Calculated properties

hydroxylated hexagonal La2O3(0001) at a coverage of 10.0 OH per nm², band of the O-H stretch of weakly hydrogen-bonded OH bonded to three La (the higher in wavenumber of 2 such; one mode per cell) at the reacting site before the step O-H* + O-HfCl3* → (O)2HfCl2* + HCl (earlier: HfCl4 binds at O-H and loses Cl as HCl), 1.2 nm² cell
functional: r2SCAN+rVV10
remark: such values missed their lab check in r2SCAN+rVV10; one of several forms of this termination
ν̃_harm: 3757 cm-1
harmonic vibrational frequency upon H-to-D isotopic substitution: 2734 cm-1

amorphous InGaZnO_x (In/Ga/Zn molar ratio 2/1/3), In atom (with a share of the trapped electrons; neighbours O at 2.06, 2.18 and 2.19 Å; nearest metal In at 2.74 Å; 4.54 Å from the defect) at interstitial H (charge -1; as a hydroxyl; nearest metals Zn at 2.4 Å, Zn at 2.5 Å, Ga at 2.5 Å, In at 2.8 Å and Ga at 3.0 Å)
functional: LAK ΔSCF on r2SCAN geometries
remark: not checked against measurements; a learned potential made the glass; metals trap two of the electrons, and in HSE06 such forms are almost never as stable as charge +1; includes a lasting rearrangement of the glass; without the cell's charged background, about 0.2 eV higher per unit of positive charge
In 3d core-level binding energy shift relative to the In average in the defect-free film: -0.07 eV

monoclinic ZrO2 (space group P21/c), Ca on Zr's site next to Ta on Zr's site, charge -2, spin 1/2, about C1 symmetry, nucleus: Ca with 7 O at 2.22 to 2.43 Å, part of the defect, 3.31 Å from the atom with the most spin
functional: r2SCAN on HSE06 geometries
remark: the isotropic part lacks core polarization
a_iso for calcium-43: -0.10 MHz
anisotropic ⁴³Ca hyperfine constant b (A∥ = a + 2b): -0.11 MHz

Co (space group P63/mmc), He hopping between interstitial positions, ferromagnetic, in the fastest direction, along [001]
functional: r2SCAN + harmonic transition-state theory on rescaled RPBE geometries and vibrations
remark: not checked against measurements; rough, as the barrier is comparable to kT; this functional tends to overestimate metals' moments; most of the impurity would be trapped at vacancies, so a measured diffusivity would be lower
base-10 logarithm of the diffusivity D (m²/s) at 100 °C: -8.1
base-10 logarithm of the diffusivity D (m²/s) at 400 °C: -7.7
base-10 logarithm of the diffusivity D (m²/s) at 800 °C: -7.5
diffusion activation energy Q (from the slope of the Arrhenius plot at 400 °C): 0.07 eV
log₁₀ of the diffusivity prefactor in m²/s at 400 °C: -7.2

bare W(110), gain peak (mostly the C-H stretch of CH3 bonded to N; the lower in wavenumber of 2 such) in the infrared difference spectrum (after less before, reacting groups only, field normal to the surface, 20 cm-1 line width) of the step SiMe3(NMe2) → SiMe3* + NMe2*, 1.1 nm² cell
functional: r2SCAN+rVV10
remark: such values missed their lab check in r2SCAN+rVV10; the product may have lower forms
ν̃_harm: 2863 cm-1

cristobalite-like GeSe2 (space group I-42d), Se-site Te
functional: r2SCAN+rVV10
nearest-neighbor Te-Ge distance (charge state +1): 2.63 Å
magnitude of the Te displacement from its lattice site for defect charge +1: 0.40 Å
nearest-neighbor Te-Ge distance (charge state -2): 2.56 Å
magnitude of the Te displacement from its lattice site for defect charge -2: 0.59 Å

wurtzite AlN:O with 6.25% anion-site substitution and 2.08% of cation sites vacant for charge compensation, (0001) film at +2% biaxial strain, Al47N45O3 cell, lowest unconstrained path found for polarization reversal in 48 formula units
functional: DFT (PBEsol)
remark: not checked against measurements
ferroelectric switching energy barrier: 72.3 meV per formula unit

C (space group Fd-3m), Mg on C's site next to O on C's site, charge +1, spin 3/2, about Cs symmetry, nucleus: Mg with 1 O at 1.72 Å and 10 C at 1.87 to 2.58 Å, part of the defect, 2.35 Å from the atom with the most spin
functional: HSE06 hybrid DFT
remark: the ground state is unsure
e²qQ/h for ²⁵Mg: -23.1 MHz
asymmetry parameter η: 0.30
net unpaired spin inside the atomic Voronoi polyhedron: 0.132 electrons
spin-up minus spin-down s occupation in the atom's PAW sphere: -0.008 electrons
site-projected net spin of p character (PAW sphere): 0.063 electrons
integrated d spin density inside the atomic PAW sphere: 0.040 electrons

Mn substituting for Si at the coincidence interface of tetragonal WSi2(110) with Ti-terminated TiN(111), one solute atom per 0.71 nm², matched at 4:9 surface cells, rotated by 0.2°, TiN strained by 1.2% and 0.4%
functional: RPBE
remark: the same calculation in r2SCAN missed its lab check; an idealized interface, with no sites tried inside the TiN; the conductor would break within itself first
Δ(2γ_int) per solute atom in the Rice-Wang model, solute on the TiN fracture surface (negative = embrittling): 1.02 eV

gas-phase abstraction Rh(cod)Cp + F → Rh(cyclo[CH2CH2CHCHCH2CHCHCH])Cp + HF, cod: 1,5-cyclooctadiene
functional: transition-state theory with Eckart tunneling on PBE0-D3(BJ)//ωB97X-D3(BJ)
remark: not checked against measurements; in ωB97M-V at 300 °C it's limited by collisions, so only an upper bound; overstated, as the saddle lies below the reactants
log10 k at 100 °C (high-pressure limit, k in cm³ molecule⁻¹ s⁻¹): -9.3
log10 k at 200 °C (high-pressure limit, k in cm³ molecule⁻¹ s⁻¹): -9.2
log10 k at 300 °C (high-pressure limit, k in cm³ molecule⁻¹ s⁻¹): -9.2
log10 k at 400 °C (high-pressure limit, k in cm³ molecule⁻¹ s⁻¹): -9.2

amorphous InGaZnO_x (In/Ga/Zn molar ratio 3/2/1), O atom (bonded to 2 In, 1 Ga and 1 Zn; 3.22 Å from the defect) at interstitial H (charge -1; as H on metal; nearest metals In at 1.8 Å, In at 2.2 Å, Zn at 2.8 Å, In at 3.2 Å and Ga at 3.4 Å)
functional: LAK on r2SCAN geometries
remark: such values missed their lab check; a learned potential made the glass; usually not the lowest form at this charge
C_Q(¹⁷O): -2.53 MHz

Hf-N bond-breaking reaction in wet etching of an oxidized hafnium nitride surface (modeled as the cluster HfF3-NHHf(OH)3) by aqueous HF, 3 further explicit waters, etchant at 1 mol/L, a path on which the metal first binds the new group
functional: LC-ωPBE-D3(BJ)/SMD//B3LYP-D4
remark: this method missed its lab check; the change with temperature is unreliable; the metal has fewer neighbors than in many solids, so may react far more easily than its film; the metal may hold too few waters; ωB97M-V's barriers on metals are below measured ones; forms with a further bridge, which can be much lower, were left out
log10 of the Eyring rate constant per bond (s⁻¹) at 80 °C and 1 M etchant: 2.0